Simulation summary

CuNiY in Pmma was studied in HSE06 hybrid DFT, where its cell volume per atom equals 17.9 A^3/atom.
Within r2SCAN meta-GGA, CsRbO8BrCl in R3m is found to have a conduction-band effective mass of 1.14 m0.
CoFeNi5Pt in Pmm2 was studied in PBEsol+DMFT, where its long-time d-shell moment in the paramagnet (maximum over sites) equals 2.449 μ_B and its highest instantaneous on-site magnetic moment of the d electrons equals 2.702 μ_B.
Within DFT (PBEsol), AuInSn in P4mm (pressure: 4 GPa) is found to have a N(E) within ~0.2 eV of E_F of 0.396 states/eV per atom.
InO6Sc2Ti in R3 was studied in HSE06 hybrid DFT, where its largest on-site spin moment equals 0.811 μ_B.
Within HISS+SOC, Ti4WCo in Cmmm is found to have a calculated energy gap of 0.00 eV.
Within HSE06 hybrid DFT, strontium nitride iodide in R-3m is found to have a conduction-band effective mass of 0.25 m0.
MoSe6W2 in P-6m2 was studied in SCAN, where its calculated energy gap equals 1.20 eV.
Pd7Cu in Fm-3m was studied in SevenNet-0 (machine-learned potential), where its cell volume per atom equals 15.1 A^3/atom.
ZrCuAl in Imma was studied in AM05, where its calculated energy gap equals 0.00 eV.
Within DFT (PBEsol), AgBaScSe3 in P21/m (+0.8% biaxial strain parallel to (001)) is found to have a cell volume per atom of 25.1 A^3/atom.
VCo4Ga3 in Cmcm was studied in PET-OMat-S (machine-learned potential), where its bulk modulus equals 170 GPa.
Within HSE06 hybrid DFT, Ag4Au3Co2In3 in P3m1 is found to have a cell volume per atom of 18.4 A^3/atom.
Within DFT (PBEsol), Ba2MnSe4 in I4/mmm (remark: not the ground state; doubtful: it relaxed to a cell whose proportions differ from the given one's by over 8%) is found to have a N(E) within ~0.4 eV of E_F of 0.612 states/eV per atom and a largest on-site spin moment of 2.957 μ_B.
BrCN in R3m (same cell size and shape as CIN) was studied in rVV10, where its isotropic shear modulus μ (Hill approximation) equals 3.15 GPa, its polycrystalline Young's modulus (Hill) equals 7.34 GPa, its single-crystal elastic constant C11 equals 4.40 GPa, its single-crystal elastic constant C12 equals 0.84 GPa and its single-crystal elastic constant C13 equals -1.00 GPa.
Within mBEEF, O4Sn2Ti in P42/mbc (uniaxial [110] strain of -3%) is found to have a hole effective mass (harmonic mean over directions) of 0.872 m0.
Within r²SCAN+SOC, AlGePd2 in P21/c (remark: doubtful: it includes the strain energy of another functional's geometry) is found to have a ΔE_f of -0.60 eV per atom.
Within N12-SX, ZnCuAl4O8 in F-43m (at 8 GPa) is found to have a calculated energy gap of 0.00 eV.
Ca2I6LiNa in R3 was studied in PET-OMat-S (machine-learned potential), where its single-crystal elastic constant C44 equals 8.65 GPa, its Hill-averaged Poisson ratio equals 0.303, its polycrystalline longitudinal elastic wave velocity v_l equals 2.609 km s⁻¹, its isotropic aggregate V_S equals 1.386 km s⁻¹ and its θ_D from the mean sound velocity equals 136.6 K.
Ba5BiO2P in Cm was studied in HSEsol, where its strong-absorption edge at α = 10 × 10⁴ cm⁻¹ equals 2.244 eV, its optical reflectance for 589 nm light equals 30.34 %, its n(589 nm) equals 3.429, its imaginary part of the refractive index at 589 nm equals 0.268, its n(193 nm) equals 1.347 and its imaginary part of the refractive index at 193 nm equals 1.294.
Within DFT (PBEsol), Ge2SnTe4 in C2/m (-2.4% biaxial strain parallel to (001)) is found to have a N(E) within ~0.2 eV of E_F of 0.370 states/eV per atom, a strain energy E_s of 7.659 meV atom⁻¹ and a mean in-plane stress σ_∥ (positive = tensile) of -1.723 GPa.
N2OTe3 in Cc was studied in r²SCAN+D3(BJ), where its cell volume per atom equals 20.0 A^3/atom.
TiTaSe4 in C2/m was studied in MS-PBEl (remark: doubtful: it includes the strain energy of another functional's geometry), where its ΔE_f equals -0.92 eV per atom.
Pd2InTe in P-6m2 was studied in DFT (PBEsol), where its cell volume per atom equals 20.1 A^3/atom.